- PbSnSeTe [R3m, #160]: LDA (remark: doubtful: the gap is so narrow that the bands may be crossed or inverted) computed band gap Eg 0.13 eV
- BaHBrCl [Pm, #6], external pressure of 4 GPa: TM computed band gap Eg 5.09 eV
- MgAg₂SiTe₄ [I4̄2m, #121]: B1WC computed band gap Eg 1.43 eV
- Ga₂STe₂ [Imm2, #44]: HSE06 computed band gap Eg 2.42 eV
- ordered Ta₀.₂Nb₀.₈ [R3̄m, #166]: HSE06 computed band gap Eg 0.00 eV
- Zr₂CrFe₃ [R3̄m, #166]: PBEsol+DMFT (remark: not the ground state) computed band gap Eg 0.00 eV
- NaAgCl₂ [P4̄m2, #115]: TM computed band gap Eg 2.39 eV
- W₂V₃ [Fmmm, #69]: HSE06 computed band gap Eg 0.00 eV
- BeZn₃Se₄ [P4̄3m, #215]: r²SCAN+D4 computed band gap Eg 2.53 eV
- Ba₄O₃ [P4̄3m, #215], ε_biax = +2.4% in the (111) plane: r²SCAN computed band gap Eg 0.29 eV
- Cs2KRbAu2P2 [Pm]: DSH computed band gap Eg 2.14 eV
- BeZnS₂ [P3m1, #156], uniaxial strain ε = -2% along [11̄00]: HSE06 computed band gap Eg 3.98 eV